First-principles data

ordered BiTe0.5S2.5 (Cmcm) by HSE -> calculated least direct gap 0.78 eV, calculated band gap with spin-orbit coupling 0.61 eV
DyBi2O4Cl (P4/mmm) by the study of doping limits (r2SCAN, against HSE06's band edges) -> n-type doping limit below the conduction-band bottom -0.76 eV, p-type doping limit above the valence-band top 0.93 eV
BaSbSe2F (P-1) by the study of doping limits (r2SCAN+rVV10, against HSE06's band edges) -> p-type doping limit above the valence-band top 0.16 eV
MgTi2Rh3 (P4/mmm) by r²SCAN -> magnetic moment 0.00 μB/atom
CuNiSbS3 (P212121) by DD-RSH-CAM with spin-orbit coupling -> calculated excess of the least direct gap over the band gap by DD-RSH-CAM 0.12 eV
Ag2ZnSiS4 (I-4) by r²SCAN -> shear modulus 19 GPa, Young's modulus 53 GPa
K4HfO4 (P-1) by r²SCAN -> formation energy -2.27 eV/atom
Cu3ScSe3 (R-3), (0001) surface by r²SCAN -> ionization potential 5.54 eV